Simulation summary

r2SCAN + T-matrix and Boltzmann transport run on 4H-SiC [P63mc], Ba on C's site, 4H polytype, hexagonal (h) C site, charge +2, 2 unpaired electrons, no free-carrier scattering, 1e20 defects/cm³, averaged over directions (remark: this method missed its lab check on dopants that give free carriers; the defect's scattering is probably a little low; leaves out scattering by the defect's spin or reorientation) finished: lattice thermal conductivity at 300 K with defect scattering from force-constant changes only = 199 W/m·K